- NbS in P3m1, no. 156, substitutional Ni impurity at the Nb site, substitution level 1/18: PBEsol substitution energy 0.9 eV
- CsCl-type RhIn, substitutional Si impurity at the In site, substitution level 1/16: r²SCAN substitution energy 0.2 eV
- L12 CrPt3 in Pm-3m, In substituting for Cr, 1 in 8: PBEsol+DMFT largest lasting moment of a d shell in the paramagnet 3.634 μB, largest instantaneous moment of a d shell 3.854 μB
- V5Mo7(100) surface in C2/m, no. 12, 19.4 Å thick film: HSE06 work function 4.7 eV
- Mg3Cd3S4Te2 in Cm, no. 8, neutral interstitial Mg, 36-site supercell, all Δμ = 0 relative to the elemental phases: PET-OMat-S (machine-learned potential) (remark: doubtful: a label or description may not fit the structure that was computed) defect formation energy 0.6 eV
- Zr3Ni in Cmcm: PBEsol lowest optical phonon at the zone centre (negative if imaginary) 77.82 cm⁻¹
- Nb5V(010) surface in C2/m, no. 12, 20.4 Å thick film: HSE06 calculated band gap 0.0 eV
- Sr4PdAu3Zn4 in Pm: PBEsol energy of formation -0.5 eV/atom